DFT results

Task: estimate the r2SCAN ΔSCF on r2SCAN+rVV10 geometries result for a surface Hf atom (bonded to 5 O and N, and to O of the adsorbate; 1.2 Å below the adsorbate-free surface's top heavy atom; one of 2 alike) beside reacted HCOOH (split into CHO2 (on Hf) and H (on N)) on aminated monoclinic HfO2(001), with 3.8 bridging NH2 and 3.8 bridging OH per nm² (coverage 0.95 per nm²) (remark: its lab check passed, but had no case like this; the surface is metastable, as it has a lower form; other products may be lower; less sure for a transition metal in a compound).
Answer: core-level Hf 4f7/2 binding-energy shift (relative to the substrate's own line) -0.02 eV, initial-state part of the Hf 4f7/2 shift (relative to the substrate's own line) -0.18 eV and final-state (screening) part of the Hf 4f7/2 shift (relative to the substrate's own line) 0.16 eV